Simulation summary

1. Ba$_{2}$ZnIn$_{3}$Ga$_{4}$ (#115): DFT-r2SCAN Bader volume averaged over Ba sites 27.8 Å3, Bader volume averaged over Zn sites 21.1 Å3, Bader volume averaged over In sites 26.6 Å3, Bader volume averaged over Ga sites 23.9 Å3
2. La$_{2}$IrPdAu (#129): DFT-r2SCAN ΔH$_{f}$ -0.80 eV/atom